With r2SCAN meta-GGA, we obtain for Ta2Sr2O7 (#14) a G-modulus of 76 GPa and a Young's modulus of elasticity of 189 GPa.
Calculations on Ir3RhGe4 (#6) with r2SCAN meta-GGA yield a G-modulus of 67 GPa and a Young's modulus of elasticity of 179 GPa.